{"compound": "CaW2Al4 intermetallic", "space_group": "I4/mmm, tetragonal", "system": "(211) slab", "method": "r2SCAN meta-GGA", "γ_surf [J m⁻²]": 1.90}
{"compound": "LaCI", "space_group": "C2/m", "method": "r²SCAN+rVV10", "energy cost of exfoliation per unit area (ΔE_exf) [meV/Å^2]": 13.5}
{"compound": "Si: the Si(001) surface with 2 Sn and 2 H added, structure 25a53b", "method": "PBEsol", "ΔE vs. initial structure [eV]": -3.00}
{"compound": "AlAsO4", "space_group": "R32, rhombohedral", "method": "r²SCAN+rVV10", "ΔEf [eV atom⁻¹]": -2.08, "measured": "AlAsO4 (P3121): formation enthalpy = -1431.1 kJ/mol (298.15 K)"}